Mo-doped MgZnO<sub>2</sub> (Pmc2₁), 12.5% Mo_Mg, 2.6×10²¹ cm⁻³, ordered alloy, periodic array of neutral dopants, at the undoped r2SCAN lattice, site symmetry 1, no spin-orbit coupling by LAK on r2SCAN geometries (remark: not checked against measurements; the host is distorted throughout the cell; another form is close in energy, and other methods may prefer it) -> calculated first moment of the majority-spin Mo d-derived in-gap band, measured from the VBM 1.94 eV, calculated lower edge of the majority-spin in-gap Mo d band relative to the VBM 1.65 eV, calculated top of the majority-spin Mo d impurity band in the band gap, measured from the valence band maximum 2.33 eV, filling of the majority-spin molybdenum d level in the gap 100 %, percentage of the majority-spin Mo d level in the gap residing on Mo 63 %